DFT results

(1 0 0)-oriented orthorhombic PtCaH4 surface (Immm), film thickness 5.8 Å / HSE06 / extent of the slab's atomic coordinates along the surface normal: 4.159 Å / minimum distance between any two atoms: 1.635 Å